BiScO3 in #99, P = 5 GPa | GW (G0W0@PBEsol) | computed minimum direct energy gap 3.233 eV
ordered Zr0.5Ti0.5O2 in #115, P = 6 GPa | DFT-PBE (remark: doubtful) | directionally averaged hole effective mass (harmonic mean) 1.137 m₀
ordered W0.25Mo0.75Te2 in #25, (010)-plane biaxial strain: +1.6%, cell clamped out of plane | HSE06@PBE | computed minimum direct energy gap 1.359 eV
H4AsF in #186 | DFT-PBEsol (remark: doubtful) | directionally averaged hole effective mass (harmonic mean) 4.113 m₀
SnCoPF in P4/mmm | CHGNet 0.3.0 (machine-learned potential) | elastic tensor component C11 43.21 GPa | elastic tensor component C12 31.76 GPa | elastic tensor component C13 43.40 GPa | elastic tensor component C33 176.1 GPa | elastic tensor component C44 -0.59 GPa
Ti3PtSi4 in #6 | DFT-PBE | ΔE_f -0.6 eV atom⁻¹
CaMnAsBi in #139, +4.5% biaxial strain parallel to (001) | DFT-PBE | net magnetic moment μ 0.0 μ_B/atom
GeSi4C5 in I-4m2 | WC | computed minimum direct energy gap 1.478 eV